Simulation summary

According to rVV10, Bi substituting for Pt in orthorhombic PtSi (space group Pnma) (1 in 16) (remark: doubtful: it includes the strain energy of another functional's geometry) has a substitution energy of 4.46 eV.
At the PBEsol level, substitutional nickel on the tin site (Ni_Sn) in chalcopyrite SnCdAs2 (sublattice concentration 1/8) shows a substitution energy of 1.25 eV.
According to HSE06, F substituting for Cl (site 4 of 4) in KMo2O2Cl7 (space group C2/c) (1 in 14) has a substitution energy of -1.87 eV.
According to LDA, substitutional iron on the nickel site (Fe_Ni) in vanadium nickel phosphide (VNiP) (space group P-62m) (sublattice concentration 1/9) (remark: doubtful: it includes the strain energy of another functional's geometry) has a substitution energy of -0.05 eV.
According to PBEsol, Ba substituting for La in La2Pt4Ga3Al (space group P-4m2) (1 in 8) has a substitution energy of 1.14 eV.
According to rVV10, substitutional lead on the tin site (Pb_Sn) (site 2 of 3) in Sn3VS6Se2 (space group P2/m) (sublattice concentration 1/6) has a substitution energy of 0.79 eV.
According to MACE-MPA-0 (machine-learned potential), substitutional aluminum on the mercury site (Al_Hg) (3-fold site) in cesium mercury tin sulfide (Cs2Hg3Sn2S8) (space group P-1) (sublattice concentration 1/6) has a substitution energy of -2.51 eV.
At the optB88-vdW level, substitutional arsenic on the copper site (As_Cu) in NiAs-type CuSn (space group P63/mmc) (sublattice concentration 1/16) (remark: doubtful: it includes the strain energy of another functional's geometry) shows a substitution energy of 0.41 eV.
According to LDA, Ca substituting for Ba in Ba2CdWO6 (space group I4/m) (1 in 6) (remark: doubtful: it includes the strain energy of another functional's geometry) has a substitution energy of 0.65 eV.
At the PBEsol level, substitutional phosphorus on the selenium site (P_Se) in Ge3SeTe2 (space group P3m1) (sublattice concentration 1/4) shows a substitution energy of 0.81 eV.
According to optB88-vdW, substitutional cadmium on the gold site (Cd_Au) in YAu4 intermetallic (space group C2/m) (sublattice concentration 1/24) (remark: doubtful: it includes the strain energy of another functional's geometry) has a substitution energy of 0.22 eV.
According to PBEsol, Rb substituting for Ba in BaMgB2O5 (space group C2) (1 in 6) has a substitution energy of 4.87 eV.